DFT results

When the (100) Rb3Mn2Br7 surface [I4/mmm] (7.9 Å film) is calculated with DFT-r2SCAN (remark: not the ground state), the electron affinity is 2.79 eV.